acid ionization [W(OH)₄(H₂O)₂](aq) ⇌ H⁺(aq) + [W(OH)₅(H₂O)]⁻(aq); r2SCAN-D4/SMD//B3LYP-D4 with 12 explicit outer waters (remark: the same calculation in ωB97M-V/SMD missed its lab check; the method's mean absolute error on like measurements is 2.6 log units); dissociation constant (pKa, 25 °C): 6.1
the aqueous equilibrium [Cu(C5H7O2)(H2O)4]⁺ ⇌ [Cu(C5H7O2)(OH)(H2O)2] + H2O + H⁺, ligand, in any protonation state: acetylacetonate; LC-ωPBE-D3(BJ)/SMD//B3LYP-D4 with no outer waters and a literature proton hydration energy (remark: the same calculation in ωB97M-V/SMD missed its lab check; the method's mean absolute error on like measurements is 4.1 log units); dissociation constant (pKa, 25 °C): 9.0
the aqueous equilibrium [MoOCl(OH)3(H2O)]⁻ ⇌ [MoO2Cl(OH)2]²⁻ + H2O + H⁺; r2SCAN-D4/SMD//B3LYP-D4 with 12 explicit outer waters (remark: the same calculation in ωB97M-V/SMD missed its lab check; the method's mean absolute error on like measurements is 2.6 log units); dissociation constant (pKa, 25 °C): 8.8
loss of H⁺ from [AuCl(H₂O)₃]²⁺ to form [AuCl(OH)(H₂O)₂]⁺ in aqueous solution; PBE0-D3(BJ)/SMD//B3LYP-D4 with no outer waters and a literature proton hydration energy (remark: the same calculation in ωB97M-V/SMD missed its lab check; the method's mean absolute error on like measurements is 4.1 log units); dissociation constant (pKa, 25 °C): -14.2
loss of H⁺ from [MoO(H₂O)₅]²⁺ to form [Mo(OH)₃(H₂O)₃]⁺ in aqueous solution; ωB97M-V/SMD//B3LYP-D4 with 12 explicit outer waters (remark: this method missed its lab check; the method's mean absolute error on like measurements is 1.6 log units; a structure keeps a stray imaginary mode); dissociation constant (pKa, 25 °C): 3.1; ΔG°_rxn(25 °C): 17.9 kJ/mol
aqueous-phase conversion of [Cd(HO₂)(H₂O)₅]⁺ to [Cd(H₂O₂)(OH)₂(H₂O)₃] with release of H⁺, ligand, in any protonation state: peroxide; PBE0-D3(BJ)/SMD//B3LYP-D4 with 12 explicit outer waters (remark: the same calculation in ωB97M-V/SMD missed its lab check; the method's mean absolute error on like measurements is 2.2 log units; a species often fell apart among outer waters); dissociation constant (pKa, 25 °C): 7.5
the aqueous equilibrium C6H21N4³⁺ ⇌ C6H20N4²⁺ + H⁺, ligand, in any protonation state: triethylenetetramine; r2SCAN-D4/SMD//B3LYP-D4 with no outer waters and a literature proton hydration energy (remark: the same calculation in ωB97M-V/SMD missed its lab check; the method's mean absolute error on like measurements is 3.4 log units); dissociation constant (pKa, 25 °C): 4.7
aqueous deprotonation step [WO₂(C₂H₄NO₂)(OH)₂]⁻ → [WO₃(C₂H₄NO₂)(OH)]²⁻ + H⁺, ligand, in any protonation state: glycinate; PBE0-D3(BJ)/SMD//B3LYP-D4 with no outer waters and a literature proton hydration energy (remark: the same calculation in ωB97M-V/SMD missed its lab check; the method's mean absolute error on like measurements is 4.1 log units); dissociation constant (pKa, 25 °C): 14.6
loss of H⁺ from [In(HO₂)(H₂O)₅]²⁺ to form [In(HO₂)(OH)(H₂O)₄]⁺ in aqueous solution, ligand, in any protonation state: peroxide; PBE0-D3(BJ)/SMD//B3LYP-D4 with 12 explicit outer waters (remark: the same calculation in ωB97M-V/SMD missed its lab check; the method's mean absolute error on like measurements is 2.2 log units); dissociation constant (pKa, 25 °C): 4.3
acid ionization [CrO₂F(OH)](aq) ⇌ H⁺(aq) + [CrO₃F]⁻(aq); r2SCAN-D4/SMD//B3LYP-D4 with no outer waters and a literature proton hydration energy (remark: the same calculation in ωB97M-V/SMD missed its lab check; the method's mean absolute error on like measurements is 4.0 log units); dissociation constant (pKa, 25 °C): -7.7
acid ionization [Zn(SO₄)(H₂O)₅](aq) ⇌ H⁺(aq) + [Zn(SO₄)(OH)(H₂O)₄]⁻(aq), ligand, in any protonation state: sulfate; ωB97M-V/SMD//B3LYP-D4 with no outer waters and a literature proton hydration energy (remark: this method missed its lab check; the method's mean absolute error on like measurements is 4.1 log units); dissociation constant (pKa, 25 °C): 10.2; ΔG°_rxn(25 °C): 58.1 kJ/mol
acid ionization [Ti(OH)₃(H₂O)₃](aq) ⇌ H⁺(aq) + [Ti(OH)₄(H₂O)₂]⁻(aq); ωB97M-V/SMD//B3LYP-D4 with 12 explicit outer waters (remark: this method missed its lab check; the method's mean absolute error on like measurements is 1.6 log units); dissociation constant (pKa, 25 °C): 11.4; ΔG°_rxn(25 °C): 64.8 kJ/mol
loss of H⁺ from [Co(C₂H₃N₃)(H₂O)₅]²⁺ to form [Co(C₂H₂N₃)(H₂O)₅]⁺ in aqueous solution, ligand, in any protonation state: 1,2,4-triazole; r2SCAN-D4/SMD//B3LYP-D4 with no outer waters and a literature proton hydration energy (remark: the same calculation in ωB97M-V/SMD missed its lab check; the method's mean absolute error on like measurements is 4.0 log units); dissociation constant (pKa, 25 °C): 6.9
loss of H⁺ from [La(OH)(H₂O)₇]²⁺ to form [La(OH)₂(H₂O)₆]⁺ in aqueous solution; r2SCAN-D4/SMD//B3LYP-D4 with 12 explicit outer waters (remark: the same calculation in ωB97M-V/SMD missed its lab check; the method's mean absolute error on like measurements is 2.6 log units); dissociation constant (pKa, 25 °C): 7.1
aqueous-phase conversion of [Al(C₆H₆O₇)(H₂O)₃]⁺ to [Al(C₆H₅O₇)(H₂O)₃] with release of H⁺, ligand, in any protonation state: citrate; ωB97M-V/SMD//B3LYP-D4 with 12 explicit outer waters (remark: this method missed its lab check; the method's mean absolute error on like measurements is 1.6 log units); dissociation constant (pKa, 25 °C): 3.5; ΔG°_rxn(25 °C): 20.1 kJ/mol
acid ionization [Sn(OH)₄(H₂O)₂](aq) ⇌ H⁺(aq) + [Sn(OH)₅(H₂O)]⁻(aq); r2SCAN-D4/SMD//B3LYP-D4 with no outer waters and a literature proton hydration energy (remark: the same calculation in ωB97M-V/SMD missed its lab check; the method's mean absolute error on like measurements is 4.0 log units); dissociation constant (pKa, 25 °C): 6.2
aqueous acid–base equilibrium [Nb(C₄H₄O₆)(OH)₃(H₂O)] ⇌ [NbO(C₄H₄O₆)(OH)₂]⁻ + H⁺ + H₂O, ligand, in any protonation state: L-tartrate; r2SCAN-D4/SMD//B3LYP-D4 with no outer waters and a literature proton hydration energy (remark: the same calculation in ωB97M-V/SMD missed its lab check; the method's mean absolute error on like measurements is 4.0 log units); dissociation constant (pKa, 25 °C): 2.5
reaction [VO₂(H₂O)₄]⁺ ⇌ [VO(OH)₃] + 2 H₂O + H⁺ in aqueous solution; ωB97M-V/SMD//B3LYP-D4 with 12 explicit outer waters plus a DLPNO-CCSD(T) correction found without them (remark: the same calculation in ωB97M-V/SMD missed its lab check; the method's mean absolute error on like measurements is 1.9 log units; a large T1 diagnostic); dissociation constant (pKa, 25 °C): 9.9
loss of H⁺ from [VCl(H₂O)₅]²⁺ to form [VCl(OH)(H₂O)₄]⁺ in aqueous solution; ωB97M-V/SMD//B3LYP-D4 with 12 explicit outer waters (remark: this method missed its lab check; the method's mean absolute error on like measurements is 1.6 log units); dissociation constant (pKa, 25 °C): 0.6; ΔG°_rxn(25 °C): 3.6 kJ/mol
acid ionization [Cu(C₆H₄O₂)(H₂O)₂](aq) ⇌ H⁺(aq) + [Cu(C₆H₄O₂)(OH)(H₂O)]⁻(aq), ligand, in any protonation state: catecholate; ωB97M-V/SMD//B3LYP-D4 with no outer waters and a literature proton hydration energy (remark: this method missed its lab check; the method's mean absolute error on like measurements is 4.1 log units; a ligand is largely a radical, so the oxidation state is only formal); dissociation constant (pKa, 25 °C): 3.9; ΔG°_rxn(25 °C): 22.5 kJ/mol
H⁺ release by C₃H₁₁N₂⁺ in water to form its conjugate base C₃H₁₀N₂, ligand, in any protonation state: 1,3-diaminopropane; r2SCAN-D4/SMD//B3LYP-D4 with 12 explicit outer waters (remark: the method's mean absolute error on like measurements is 2.0 log units); dissociation constant (pKa, 25 °C): 8.5
the aqueous equilibrium [TaO(OH)3(H2O)2] ⇌ [TaO(OH)4(H2O)]⁻ + H⁺; LC-ωPBE-D3(BJ)/SMD//B3LYP-D4 with no outer waters and a literature proton hydration energy (remark: the same calculation in ωB97M-V/SMD missed its lab check; the method's mean absolute error on like measurements is 4.1 log units); dissociation constant (pKa, 25 °C): 7.0
the aqueous equilibrium [Ce(C3H2O4)(H2O)8]⁺ ⇌ [Ce(C3H2O4)(OH)(H2O)6] + H2O + H⁺, ligand, in any protonation state: malonate; r2SCAN-D4/SMD//B3LYP-D4 with no outer waters and a literature proton hydration energy (remark: the same calculation in ωB97M-V/SMD missed its lab check; the method's mean absolute error on like measurements is 4.0 log units; Ce's f orbital was held fixed, which can move it by several kJ/mol); dissociation constant (pKa, 25 °C): 10.5
the aqueous equilibrium [Cr(NH3)4(H2O)2]³⁺ ⇌ [Cr(NH3)4(OH)(H2O)]²⁺ + H⁺; ωB97M-V/C-PCM//B3LYP-D4 with no outer waters and a literature proton hydration energy (remark: the same calculation in ωB97M-V/SMD missed its lab check); dissociation constant (pKa, 25 °C): -5.4
acid ionization [NbOCl₂(OH)(H₂O)₂](aq) ⇌ H⁺(aq) + [NbOCl₂(OH)₂(H₂O)]⁻(aq); PBE0-D3(BJ)/SMD//B3LYP-D4 with 12 explicit outer waters (remark: the same calculation in ωB97M-V/SMD missed its lab check; the method's mean absolute error on like measurements is 2.2 log units); dissociation constant (pKa, 25 °C): 2.3
the aqueous equilibrium [Ir(NH3)(H2O)5]³⁺ ⇌ [Ir(NH3)(OH)(H2O)4]²⁺ + H⁺; LC-ωPBE-D3(BJ)/SMD//B3LYP-D4 with no outer waters and a literature proton hydration energy (remark: the same calculation in ωB97M-V/SMD missed its lab check; the method's mean absolute error on like measurements is 4.1 log units); dissociation constant (pKa, 25 °C): 0.0
the aqueous equilibrium [Ce(NO3)(H2O)8]²⁺ ⇌ [Ce(NO3)(OH)(H2O)6]⁺ + H2O + H⁺, ligand, in any protonation state: nitrate; LC-ωPBE-D3(BJ)/SMD//B3LYP-D4 with no outer waters and a literature proton hydration energy (remark: the same calculation in ωB97M-V/SMD missed its lab check; the method's mean absolute error on like measurements is 4.1 log units); dissociation constant (pKa, 25 °C): 5.9
the aqueous equilibrium [Co(C6H5O7)(H2O)3]⁻ ⇌ [Co(C6H5O7)(OH)(H2O)2]²⁻ + H⁺, ligand, in any protonation state: citrate; LC-ωPBE-D3(BJ)/SMD//B3LYP-D4 with no outer waters and a literature proton hydration energy (remark: the same calculation in ωB97M-V/SMD missed its lab check; the method's mean absolute error on like measurements is 4.1 log units); dissociation constant (pKa, 25 °C): 15.8
aqueous-phase conversion of [Ru(NO₃)(H₂O)₅]⁺ to [Ru(NO₃)(OH)(H₂O)₄] with release of H⁺, ligand, in any protonation state: nitrate; r2SCAN-D4/SMD//B3LYP-D4 with no outer waters and a literature proton hydration energy (remark: the same calculation in ωB97M-V/SMD missed its lab check; the method's mean absolute error on like measurements is 4.0 log units); dissociation constant (pKa, 25 °C): 10.3
the aqueous equilibrium [CeF(H2O)7]²⁺ ⇌ [CeF(OH)(H2O)5]⁺ + H2O + H⁺; r2SCAN-D4/SMD//B3LYP-D4 with no outer waters and a literature proton hydration energy (remark: the same calculation in ωB97M-V/SMD missed its lab check; the method's mean absolute error on like measurements is 4.0 log units; Ce's f orbital was held fixed, which can move it by several kJ/mol); dissociation constant (pKa, 25 °C): 11.9
aqueous equilibrium [Ce(H2PO4)(H2O)8]³⁺ ⇌ [Ce(H2PO4)(OH)(H2O)6]²⁺ + H2O + H⁺, ligand, in any protonation state: phosphate; r2SCAN-D4/SMD//B3LYP-D4 with 12 explicit outer waters (remark: the same calculation in ωB97M-V/SMD missed its lab check; the method's mean absolute error on like measurements is 2.6 log units); dissociation constant (pKa, 25 °C): -2.7
aqueous acid–base equilibrium [Pb(OH)₂(H₂O)₂] ⇌ [Pb(OH)₃]⁻ + H⁺ + H₂O; r2SCAN-D4/SMD//B3LYP-D4 with no outer waters and a literature proton hydration energy (remark: the same calculation in ωB97M-V/SMD missed its lab check; the method's mean absolute error on like measurements is 4.0 log units); dissociation constant (pKa, 25 °C): 12.4